* CuBa (P6_3/mmc, No. 194): GGA-PBE N(E) within ~0.2 eV of EF 0.653 states/eV per atom
* palladium monosilicide (Pm-3m, No. 221), at a pressure of 1.5 GPa: GGA-PBE N(E) within ~0.2 eV of EF 0.335 states/eV per atom, average band velocity magnitude at EF 9.381 10⁵ m/s
* SnZnAsSb (R3m, No. 160), -2% strain applied along the [1-100] axis: GGA-PBEsol N(E) within ~0.2 eV of EF 0.064 states/eV per atom, strain energy per atom 2.623 meV per atom, applied uniaxial stress (σ > 0 for tension) -1.485 GPa
* WAl (R-3m), on the lattice of TiAl: GGA-PBE N(E) within ~0.2 eV of EF 0.594 states/eV per atom
* Pt4Mn (I4/mmm, No. 139): LAK N(E) within ~0.2 eV of EF 0.938 states/eV per atom, spin polarisation of the electronic states near the Fermi level 42.22 %, maximum site-projected spin moment 4.001 Bohr magnetons
* Sr2RuNbO6 (I4/m), -1% uniaxial strain along [110]: GGA-PBEsol N(E) within ~0.2 eV of EF 0.334 states/eV per atom, spin polarisation of the electronic states near the Fermi level -71.86 %, maximum site-projected spin moment 0.745 Bohr magnetons, strain energy per atom 1.198 meV per atom, applied uniaxial stress (σ > 0 for tension) -3.080 GPa
* NbHfCN (P4/mmm, No. 123): GGA-PBEsol N(E) within ~0.2 eV of EF 0.342 states/eV per atom, average band velocity magnitude at EF 8.257 10⁵ m/s, G_VRH 198.2 GPa, E_Hill 486.4 GPa, elastic stiffness c11 515.9 GPa, elastic stiffness c12 244.4 GPa
* Al6NbTi (C2/m, No. 12), under biaxial strain of +1% in the (100) plane: WC N(E) within ~0.2 eV of EF 0.336 states/eV per atom
* PtCuW2 (Pmm2, No. 25): LDA N(E) within ~0.2 eV of EF 0.539 states/eV per atom, average band velocity magnitude at EF 4.044 10⁵ m/s
* hcp Li (P63/mmc): GGA-PBE N(E) within ~0.2 eV of EF 0.489 states/eV per atom, average band velocity magnitude at EF 7.613 10⁵ m/s
* rock-salt yttrium monosulfide (Fm-3m, No. 225), at a pressure of 4.5 GPa: GGA-PBEsol N(E) within ~0.2 eV of EF 0.416 states/eV per atom, average band velocity magnitude at EF 9.395 10⁵ m/s, m.p. 3060 K [experimental value: YS (Fm-3m) at ambient pressure: melting point = 2038 °C]
* NiPtCoMn (Imma, No. 74), under biaxial strain of -2% in the (001) plane: WC N(E) within ~0.2 eV of EF 1.208 states/eV per atom, spin polarisation of the electronic states near the Fermi level 23.85 %, maximum site-projected spin moment 2.808 Bohr magnetons
* NbTaC2 (R-3m, No. 166): GGA-PBEsol N(E) within ~0.2 eV of EF 0.336 states/eV per atom, average band velocity magnitude at EF 7.664 10⁵ m/s
* nickeline (NiAs) (P63/mmc), at 10 GPa: r2SCAN+rVV10 N(E) within ~0.2 eV of EF 0.418 states/eV per atom, average band velocity magnitude at EF 6.877 10⁵ m/s
* B2 MoW (Pm-3m, No. 221): GGA-PBE N(E) within ~0.2 eV of EF 0.522 states/eV per atom, average band velocity magnitude at EF 6.226 10⁵ m/s, G_VRH 135.7 GPa, E_Hill 351.2 GPa, elastic stiffness c11 494.9 GPa, elastic stiffness c12 178.7 GPa
* HfWCSi (R3m, No. 160): GGA-PBE (remark: doubtful) N(E) within ~0.2 eV of EF 0.336 states/eV per atom